Within rev-vdW-DF2, the band of the symmetric Si-C stretch of CH3 bonded to Si (one mode per cell) at the reacting site after the step Ge-H* + SiMe3(NMe2) → Ge-SiMe3* + HNMe2 on H-passivated Ge(111) surface with one H bonded to each top-layer Ge (cell area 1.2 nm²) (remark: the product may have lower forms) is found to have a mean internuclear distance r of the bonds taking part in the stretch of 1.881 Å.

The point defect Ni_i in sphalerite (ZnS) (minimum-energy geometry along the jump path) was studied in DFT-HSE06 (remark: not checked against measurements), where its minimum principal component of the elastic dipole tensor for q = 0 (positive = expansive) equals 2.4 eV, its median of the three elastic dipole tensor eigenvalues for the defect with charge 0 (positive when the crystal tends to expand) equals 2.4 eV and its P1 in the 0 charge state (elastic dipole principal values ordered P1 ≥ P2 ≥ P3, positive for dilatation of the crystal) equals 4.5 eV.

polar o-HfO2 with 6.25% of the cations replaced by Lu and 1.56% of the O sites left vacant as compensation ((001) layer biaxially strained by +2%, one Hf30Lu2O63 quasirandom cell, no configurational averaging) was studied in DFT-PBEsol (remark: not checked against measurements), where its cell length a equals 5.340 Å, its b-axis length equals 5.129 Å and its c equals 5.005 Å.

A freestanding 1.27 nm (110) film of Al3Zr in #139 (D0₂₃, 9 layers, double-sided Al termination, 300 K, conduction along [1-10]) was studied in DFT-r2SCAN (remark: not checked against measurements), where its width-normalised Sharvin conductance GSh/W equals 4.03 G₀/nm, its Sharvin conductance per unit area equals 0.246 ×10¹⁵ S/m², its ratio of ballistic conductance per cross-sectional area to that of the bulk equals 0.572 and its relative conductivity σ/σ_bulk (constant-τ approximation, same τ for both) equals 0.327.

Within PBEsol on HSE06 geometries, Al on Sn's site next to N on O's site in rutile SnO2 in P42/mnm (charge -1, spin 1/2, about C2v symmetry, nucleus: N with 1 Al at 2.03 Å and 2 Sn at 2.11 Å, part of the defect and with the most spin) is found to have an isotropic hyperfine parameter A_iso of ¹⁴N of 21.1 MHz, a ¹⁴N dipolar HFCC A_dip (A∥ = A_iso + 2A_dip) of 37.8 MHz, a CQ(¹⁴N) of 3.76 MHz and a ∫(ρ↑ − ρ↓) dV over the atom's Voronoi cell of 0.866 electrons.

Within DFT-HSE06, C_O–Y_Al in α-Al2O3 (charge +1, spin 1/2, about C1 symmetry, nucleus: O with 1 C at 1.54 Å and 3 Al at 1.88 to 2.07 Å, 1.54 Å from the atom with the most spin) (remark: a lower, rearranged state exists) is found to have a Fermi contact hyperfine coupling a_iso of ¹⁷O of -4.08 MHz, a ¹⁷O dipolar hyperfine coupling T (A∥ = a_iso + 2T) of -7.42 MHz, an eQV_zz/h at the ¹⁷O nucleus of -8.45 MHz, an EFG asymmetry parameter η of 0.37, a ∫(ρ↑ − ρ↓) dV over the atom's Voronoi cell of 0.035 electrons and a p-projected spin magnetization within the atom's PAW sphere of 0.019 electrons.

an antiparallel bilayer of CdI2-type ZnBr2 on ZrSe2 in AbC CbA stacking (sites lettered from the bottom, anions in capitals, strained to a common lattice) was studied in DFT (LDA) (remark: not checked against measurements; rough, as the gap is nearly or fully closed), where its E − E(AbC AcB) equals 60.35 meV per unit cell, its vertical separation between the closest atomic planes of neighboring layers equals 3.628 Å and its Δφ (electrostatic potential in vacuum, above minus below) equals 166.9 mV.

a-InGaZnO (In:Ga:Zn = 4:1:1) with one O atom replaced by F (in place of an O atom that was bonded to four In atoms at 2.05, 2.18, 2.26 and 2.46 Å) was studied in DFT-HSE06 (remark: a learned potential made the glass; not checked against measurements; one site in one model), where its Fermi level, counted upwards from the conduction band minimum, at which the ion takes two electrons and parts into a neutral O vacancy and a distant ion (charge +1) equals 1.03 eV.